{"formula": "Al₂Na₇Sb₅", "sg": "No. 11", "xc": "r2SCAN+rVV10", "E above hull [meV/atom]": 0.0, "cohesive energy E_c [eV atom⁻¹]": 2.61, "D_calc [g cm⁻³]": 3.67, "SOC-corrected formation energy [eV atom⁻¹]": -0.508, "experimental value": "Al2Na7Sb5 (monoclinic): density 3.6 g/cm³ (calculated from X-ray cell)"}
{"formula": "YCe₂Cs₃Se₆", "sg": "No. 12", "xc": "r2SCAN+rVV10", "E above hull [meV/atom]": 3, "cohesive energy E_c [eV atom⁻¹]": 4.66, "D_calc [g cm⁻³]": 5.06}
{"formula": "C₇H₆ClNO₂", "sg": "No. 2", "xc": "r2SCAN+rVV10", "E above hull [meV/atom]": 297, "cohesive energy E_c [eV atom⁻¹]": 4.96, "D_calc [g cm⁻³]": 1.67}
{"formula": "NH₄AlI₄", "sg": "No. 88", "xc": "r2SCAN+rVV10", "E above hull [meV/atom]": 0.0, "cohesive energy E_c [eV atom⁻¹]": 2.98, "D_calc [g cm⁻³]": 3.57, "SOC-corrected formation energy [eV atom⁻¹]": -0.598}